TaIrSi2 in Pmn21, (100) surface, 8.3 Å film
functional: PBE
E_vac − EF: 4.69 eV

Ru2GaAl in P4/mmm, (110) surface, 6.3 Å film
functional: PBEsol
E_vac − EF: 4.78 eV

Hf3CoPd2Ge3 in Amm2, #38, (010) surface plane, t_film = 5.9 Å
functional: PBE
E_vac − EF: 3.64 eV

ScN, thin (001)-oriented layer, thickness ~14 Å, Ti replacing the outermost Sc atoms
functional: PBE
E_vac − EF: 3.09 eV

WAs2 in C2/m, (100) surface, 12.0 Å film
functional: WC
E_vac − EF: 4.71 eV

Y2Sc2InN5 in C2/m, (100) surface, 4.8 Å film
functional: HSE06
E_vac − EF: 3.22 eV

Zr4AlPb in P-6m2, (11-20) surface, 10.0 Å film
functional: PBEsol
E_vac − EF: 4.19 eV

Co2ZrSi2 in I4/mmm, #139, (100) surface plane, t_film = 3.7 Å
functional: PBEsol
E_vac − EF: 4.71 eV